Simulation summary

formula, symmetry, theory, remark, result
Al3InN2As2, Cmm2, HSE06 hybrid DFT, doubtful: it includes the strain energy of another functional's geometry, E_form -0.47 eV per atom
AlMnLa, Imma, GGA-PBEsol, -, mean atomic volume 20.1 A^3/atom
NiCo4Mn, P2/m, SevenNet-0 (machine-learned potential), without LO-TO splitting, highest optical phonon frequency at Γ 285 1/cm
SrLiSeF, P4/nmm, DFT-LDA, -, bulk modulus K 55 GPa